Calculated properties

Crystal  System  Functional  Remark  Initial-state ΔBE(Zn 1s) vs. the Zn mean in the defect-free film [eV]  Initial-state Zn 1s core-level binding energy shift relative to the same atom in the defect-free structure [eV]
amorphous ternary oxide containing indium and zinc in a mole ratio of 1 to 5  Zn atom (bonded to 4 O; 3.82 Å from the defect) at an O vacancy (charge 0; the missing O was bonded to 2 In and 2 Zn; nearest metals In at 1.2 Å, Zn at 2.0 Å, In at 2.5 Å, Zn at 2.7 Å and Zn at 3.6 Å)  r2SCAN  not checked against measurements; a learned potential made the glass; with the core hole its sign may differ  0.02  0.17
amorphous ternary oxide containing indium and zinc in a mole ratio of 1 to 3  Zn atom (bonded to 4 O; 3.81 Å from the defect) at an O vacancy holding one H (charge +1; as H on metal; the missing O was bonded to 1 In and 3 Zn; nearest metals In at 1.8 Å, Zn at 2.1 Å, Zn at 2.2 Å, Zn at 2.2 Å and In at 3.3 Å)  r2SCAN  not checked against measurements; a learned potential made the glass; without the cell's charged background, about 0.2 eV higher per unit of positive charge; with the core hole its sign may differ  -0.12  0.11
a-InGaZnO (In:Ga:Zn = 4:1:1)  Zn atom (bonded to 4 O; 3.68 Å from the defect) at an O vacancy with one H 4.0 Å away (charge -1; as H on metal; the missing O was bonded to 4 In; the metals nearest to the vacant site are In at 1.7 Å, In at 1.9 Å, In at 2.0 Å, Zn at 3.7 Å and Ga at 3.8 Å)  r2SCAN  not checked against measurements; a learned potential made the glass; metals trap two of the electrons, and in HSE06 such forms are almost never as stable as charge +1; without the cell's charged background, about 0.2 eV higher per unit of positive charge; with the core hole its sign may differ  0.23  0.03
amorphous ternary oxide containing gallium and zinc in a mole ratio of 1 to 5  Zn atom (bonded to 3 O; to 4 O without the defect; 3.44 Å from the defect) at interstitial H (charge -1; as H on metal; nearest metals Zn at 1.7 Å, Zn at 1.7 Å, Ga at 2.9 Å, Zn at 3.2 Å and Zn at 3.2 Å)  r2SCAN  not checked against measurements; a learned potential made the glass; usually not the lowest form at this charge; without the cell's charged background, about 0.2 eV higher per unit of positive charge; with the core hole its sign may differ  0.39  0.04
amorphous In-Ga-Zn oxide (In:Ga:Zn = 1:3:6)  Zn atom (bonded to 3 O and 1 H; to 4 O without the defect; 1.74 Å from the defect) at an O vacancy holding one H (charge +1; as H on metal; the missing O was bonded to 1 Ga and 3 Zn; nearest metals Zn at 1.7 Å, Zn at 2.1 Å, Ga at 2.7 Å, Zn at 2.7 Å and Ga at 3.5 Å)  r2SCAN  not checked against measurements; a learned potential made the glass; without the cell's charged background, about 0.2 eV higher per unit of positive charge; with the core hole its sign may differ  0.73  0.34
amorphous InGaZnO₄ (a-InGaZnO₄)  Zn atom (bonded to 4 O; 3.75 Å from the defect) at an O vacancy holding one H (charge -1; as H on metal; the missing O was bonded to 2 Ga and 1 Zn; nearest metals Ga at 1.5 Å, Ga at 1.5 Å, Zn at 2.0 Å, Zn at 3.8 Å and In at 3.8 Å)  r2SCAN  not checked against measurements; a learned potential made the glass; metals trap two of the electrons, and in HSE06 such forms are almost never as stable as charge +1; without the cell's charged background, about 0.2 eV higher per unit of positive charge; with the core hole its sign may differ  0.06  -0.09
amorphous ternary oxide containing gallium and zinc in a mole ratio of 1 to 1  Zn atom (bonded to 4 O; 3.85 Å from the defect) at an O vacancy holding two H (charge 0; as two H on metals; the missing O was bonded to 2 Ga and 1 Zn; nearest metals Ga at 1.8 Å, Ga at 2.1 Å, Zn at 2.1 Å, Ga at 3.5 Å and Zn at 3.7 Å)  r2SCAN  not checked against measurements; a learned potential made the glass; with the core hole its sign may differ  -0.33  -0.05
amorphous ternary oxide containing gallium and zinc in a mole ratio of 5 to 1  Zn atom (bonded to 4 O; to 3 O without the defect; 3.86 Å from the defect) at an O vacancy holding one H (charge -1; as H on metal; the missing O was bonded to 3 Ga; nearest metals Ga at 1.5 Å, Ga at 1.5 Å, Ga at 1.8 Å, Ga at 3.3 Å and Ga at 3.5 Å)  r2SCAN  not checked against measurements; a learned potential made the glass; metals trap two of the electrons; without the cell's charged background, about 0.2 eV higher per unit of positive charge; with the core hole its sign may differ  0.05  -0.16
amorphous ternary oxide containing indium and zinc in a mole ratio of 1 to 2  Zn atom (bonded to 5 O; to 4 O without the defect; 2.55 Å from the defect) at an O vacancy (charge 0; the missing O was bonded to 2 In and 2 Zn; nearest metals In at 1.8 Å, Zn at 1.8 Å, Zn at 2.5 Å, In at 2.7 Å and Zn at 3.1 Å)  r2SCAN  not checked against measurements; a learned potential made the glass; with the core hole its sign may differ  0.09  0.31
a-InGaZnO (In:Ga:Zn = 1:1:2)  Zn atom (bonded to 4 O; 2.51 Å from the defect) at interstitial H (charge -1; as a hydroxyl; nearest metals Zn at 2.4 Å, Zn at 2.5 Å, Zn at 2.5 Å, Ga at 2.5 Å and Zn at 2.9 Å)  r2SCAN  not checked against measurements; a learned potential made the glass; it may ionize in a larger cell; metals trap two of the electrons, and in HSE06 such forms are almost never as stable as charge +1; without the cell's charged background, about 0.2 eV higher per unit of positive charge; with the core hole its sign may differ  0.06  0.61
a-InGaZnO (In:Ga:Zn = 2:1:2)  Zn atom (bonded to 4 O; 3.11 Å from the defect) at interstitial H (charge -1; as a hydroxyl; nearest metals Zn at 2.4 Å, In at 2.5 Å, Zn at 2.7 Å, In at 2.9 Å and In at 3.0 Å)  r2SCAN  not checked against measurements; a learned potential made the glass; it may ionize in a larger cell; metals trap two of the electrons, and in HSE06 such forms are almost never as stable as charge +1; without the cell's charged background, about 0.2 eV higher per unit of positive charge; with the core hole its sign may differ  0.04  -0.03
amorphous ternary oxide containing indium and zinc in a mole ratio of 5 to 1  Zn atom (bonded to 5 O; 2.46 Å from the defect) at an O vacancy holding two H (charge +2; as one H on metal and a hydroxyl; the missing O was bonded to 2 In and 1 Zn; nearest metals Zn at 1.8 Å, In at 2.2 Å, In at 2.5 Å, In at 3.4 Å and In at 3.4 Å)  r2SCAN  not checked against measurements; a learned potential made the glass; without the cell's charged background, about 0.2 eV higher per unit of positive charge; with the core hole its sign may differ  0.41  0.61
amorphous ternary oxide containing gallium and zinc in a mole ratio of 1 to 2  Zn atom (bonded to 3 O and 1 H; to 4 O without the defect; 1.65 Å from the defect) at an O vacancy holding one H (charge -1; as H on metal; the missing O was bonded to 1 Ga and 3 Zn; nearest metals Ga at 1.7 Å, Zn at 1.9 Å, Zn at 2.1 Å, Zn at 2.3 Å and Ga at 3.5 Å)  r2SCAN  not checked against measurements; a learned potential made the glass; metals trap two of the electrons, and in HSE06 such forms are almost never as stable as charge +1; without the cell's charged background, about 0.2 eV higher per unit of positive charge; with the core hole its sign may differ  0.54  -0.17
amorphous ternary oxide containing gallium and zinc in a mole ratio of 2 to 1  Zn atom (with a share of the trapped electrons; neighbours O at 1.98, 2.06 and 2.22 Å; nearest metal Ga at 2.49 Å; 3.62 Å from the defect) at an O vacancy holding one H (charge -1; as H on metal; the missing O was bonded to 2 Ga and 1 Zn; nearest metals Ga at 1.7 Å, Zn at 2.0 Å, Ga at 2.5 Å, Zn at 3.0 Å and Ga at 3.1 Å)  r2SCAN  not checked against measurements; a learned potential made the glass; metals trap two of the electrons; without the cell's charged background, about 0.2 eV higher per unit of positive charge; with the core hole its sign may differ  0.57  0.32
amorphous In-Zn oxide (In:Zn = 2:1)  Zn atom (bonded to 4 O; 3.73 Å from the defect) at an O vacancy holding two H (charge 0; as two H on metals; the missing O was bonded to 4 In; nearest metals In at 2.1 Å, In at 2.3 Å, In at 2.4 Å, In at 2.8 Å and Zn at 3.7 Å)  r2SCAN  not checked against measurements; a learned potential made the glass; with the core hole its sign may differ  -0.20  0.02
a-InGaZnO (In:Ga:Zn = 1:1:4)  Zn atom (bonded to 4 O; 3.25 Å from the defect) at an O vacancy (charge 0; the missing O was bonded to 2 In and 2 Zn; nearest metals In at 1.5 Å, Zn at 1.8 Å, Zn at 2.2 Å, Ga at 3.0 Å and In at 3.1 Å)  r2SCAN  not checked against measurements; a learned potential made the glass; with the core hole its sign may differ  0.49  0.16
amorphous In-Ga-Zn oxide (In:Ga:Zn = 1:2:1)  Zn atom (bonded to 4 O; 3.88 Å from the defect) at interstitial H (charge +1; as a hydroxyl; nearest metals Zn at 2.2 Å, Zn at 2.6 Å, Ga at 2.7 Å, Ga at 2.8 Å and In at 2.9 Å)  r2SCAN  not checked against measurements; a learned potential made the glass; without the cell's charged background, about 0.2 eV higher per unit of positive charge; with the core hole its sign may differ  0.44  0.02